Task: estimate the ωB97M-V//ωB97X-D3(BJ) result for the reaction MoHF3⁺(g) → MoHF2⁺(g) + F(g) (remark: not checked against measurements).
Answer: E_diss at 0 K 4.64 eV

Q: What does ωB97M-V//ωB97X-D3(BJ) give for the gas-phase dissociation Zn(CH2Ph)Cl⁺ → ZnCl + CH2Ph⁺ (remark: not checked against measurements)?
A: The E_diss at 0 K is 1.64 eV.

Q: What does ωB97M-V//ωB97X-D3(BJ) give for the gas-phase dissociation SnMe2(NMe2)⁺ → SnMe2⁺ + NMe2 (remark: not checked against measurements)?
A: The E_diss at 0 K is 3.19 eV.

Task: estimate the ωB97M-V//ωB97X-D3(BJ) result for the gas-phase dissociation WFCl4⁻ → WCl4 + F⁻ (remark: not checked against measurements).
Answer: E_diss at 0 K 4.28 eV

Q: What does ωB97M-V//ωB97X-D3(BJ) give for the gas-phase dissociation GaMeCl⁻ → GaMe + Cl⁻ (remark: not checked against measurements)?
A: The E_diss at 0 K is 1.21 eV.

Task: estimate the ωB97M-V//ωB97X-D3(BJ) result for removal of one neutral iodine atom from gaseous CHBrI⁻ to leave CHBr⁻ (remark: not checked against measurements).
Answer: E_diss at 0 K 2.68 eV

Q: What does ωB97M-V//ωB97X-D3(BJ) give for the gas-phase dissociation Cu(OH)(dmap)⁻ (rearranged) → Cu(OH) + dmap⁻ (dmap: 1-dimethylamino-2-propoxo) (remark: not checked against measurements; the double hybrid and the other functionals disagree)?
A: The E_diss at 0 K is 3.24 eV.

Q: What does ωB97M-V//ωB97X-D3(BJ) give for the gas-phase dissociation Mo(PhEt)⁺ → Mo⁺ + PhEt (PhEt: ethylbenzene) (remark: not checked against measurements)?
A: The E_diss at 0 K is 2.38 eV.

Q: What does ωB97M-V//ωB97X-D3(BJ) give for loss of Cl⁻ from gaseous MoF3Cl2⁻ to give MoF3Cl (remark: not checked against measurements)?
A: The E_diss at 0 K is 2.53 eV.

Task: estimate the ωB97M-V//ωB97X-D3(BJ) result for the gas-phase dissociation SiMe2Br2⁺ → SiMeBr2 + CH3⁺ (remark: not checked against measurements).
Answer: E_diss at 0 K 3.99 eV

Q: What does ωB97M-V//ωB97X-D3(BJ) give for the gas-phase dissociation InCpCl2⁺ (rearranged) → InCl2⁺ + Cp (remark: not checked against measurements)?
A: The E_diss at 0 K is 1.87 eV.

Q: What does ωB97M-V//ωB97X-D3(BJ) give for the gas-phase dissociation HfCl2(OMe)⁺ → HfCl2 + OCH3⁺ (rearranged) (remark: not checked against measurements)?
A: The E_diss at 0 K is 5.14 eV.

Task: estimate the ωB97M-V//ωB97X-D3(BJ) result for removal of one neutral oxygen atom from gaseous Ru(O)H2⁻ to leave RuH2⁻ (remark: not checked against measurements).
Answer: E_diss at 0 K 5.53 eV

Task: estimate the ωB97M-V//ωB97X-D3(BJ) result for the reaction AlH2I⁺(g) → AlH2⁺(g) + I(g) (remark: not checked against measurements).
Answer: E_diss at 0 K 1.14 eV

Q: What does ωB97M-V//ωB97X-D3(BJ) give for the gas-phase dissociation Si(OMe)3(OEt)⁺ → Si(OMe)2(OEt) + OCH3⁺ (rearranged) (remark: not checked against measurements)?
A: The E_diss at 0 K is 3.07 eV.

Task: estimate the ωB97M-V//ωB97X-D3(BJ) result for the gas-phase dissociation RhH(chd)⁻ → Rh(chd)⁻ + H (chd: 1,3-cyclohexadiene) (remark: not checked against measurements).
Answer: E_diss at 0 K 3.41 eV

Q: What does ωB97M-V//ωB97X-D3(BJ) give for the gas-phase dissociation GeMeCl⁺ → GeCl + CH3⁺ (remark: not checked against measurements)?
A: The E_diss at 0 K is 3.67 eV.

Q: What does ωB97M-V//ωB97X-D3(BJ) give for the gas-phase dissociation TeCl(OMe)⁻ → Te(OMe)⁻ + Cl (remark: not checked against measurements)?
A: The E_diss at 0 K is 2.82 eV.

Q: What does ωB97M-V//ωB97X-D3(BJ) give for the gas-phase dissociation SiCl3(dmae)⁻ → SiCl2(dmae) + Cl⁻ (dmae: 2-dimethylaminoethoxo) (remark: not checked against measurements)?
A: The E_diss at 0 K is 1.28 eV.

Q: What does ωB97M-V//ωB97X-D3(BJ) give for the gas-phase dissociation MoPhF5⁺ (rearranged) → MoPhF4⁺ (rearranged) + F (remark: not checked against measurements; a ground state's spin is unsure)?
A: The E_diss at 0 K is 3.57 eV.

Q: What does ωB97M-V//ωB97X-D3(BJ) give for the gas-phase dissociation TaHF2⁻ → TaHF⁻ + F (remark: not checked against measurements)?
A: The E_diss at 0 K is 6.61 eV.

Task: estimate the ωB97M-V//ωB97X-D3(BJ) result for the SiCl3⁻ + GeH3 dissociation channel of gas-phase Si(GeH3)Cl3⁻ (remark: not checked against measurements).
Answer: E_diss at 0 K 0.74 eV

Task: estimate the ωB97M-V//ωB97X-D3(BJ) result for the gas-phase dissociation ZnEt2(OMe2)⁻ (in loosely held pieces) → ZnEt(OMe2) + C2H5⁻ (remark: not checked against measurements; more diffuse functions might bind the anion more; the ion is at best metastable; a dipole-bound anion wouldn't show in this basis).
Answer: E_diss at 0 K 2.59 eV

Q: What does ωB97M-V//ωB97X-D3(BJ) give for the gas-phase fragmentation of IrF3Cl⁺ to Cl⁺ and neutral IrF3 (remark: not checked against measurements; a ground state's spin is unsure)?
A: The E_diss at 0 K is 4.32 eV.